DFT results

RbTlPaBr6 [P-31c] by r²SCAN+rVV10 -> ⟨q_Bader⟩(Rb) 0.86 e, ⟨q_Bader⟩(Tl) 0.74 e, ⟨q_Bader⟩(Pa) 2.32 e, ⟨q_Bader⟩(Br) -0.65 e
C6H6LiNO4 [No. 14] by r²SCAN+rVV10 -> mdh* 6.1 m_0, Nv at room temperature 3.7e+20 cm⁻³, VB1–VB2 splitting 0.00 eV